DFT results

formula, symmetry, theory, calculated QP gap at the G0W0 level [eV]
Mg2HfO4, P4122, G0W0@r2SCAN, 7.61